First-principles data

HgTa2O6 in P4_2/mnm, +3% equibiaxial strain in (001), other strain components zero; DFT-r2SCAN; theoretical energy gap 2.3 eV
Mg3HgS3Se in Amm2; DFT-HSE06; theoretical minimum direct band gap 2.508 eV; hole conductivity effective mass (directional harmonic mean) 0.543 m₀